crystal  space group  case  theory  calculated band gap [eV]
TiMo3N4  P-6m2, #187  -0.75% biaxial strain in the (0001) plane  GGA-PBE  0.00